Calculated properties

Zr2Fe3Ga (space group P63/mmc) / r2SCAN / modulus of rigidity (G) 76 GPa / tensile modulus 192 GPa
Ca1 H3 Rh1 (space group Pm-3m, cubic) / r2SCAN / bulk modulus K 114 GPa